Simulation summary

Calculations on the band of the symmetric N-C stretch of CH3 bonded to N (2 modes per cell) at the reacting site before the step O-Hf(C5H5)(NMe2)2* → O-HfH(C5H5)(NMe2)* + MeN=CH2 (earlier: HfCp(NMe2)3 binds at O-H and loses NMe2 as HNMe2) on hydroxylated α-cristobalite SiO2(101) (single silanols, 4.9 OH/nm²) (simulation cell of 1.6 nm²) with rev-vdW-DF2 (remark: such values missed their lab check in r2SCAN+rVV10) yield an intensity-weighted band center in the harmonic approximation of 921 1/cm.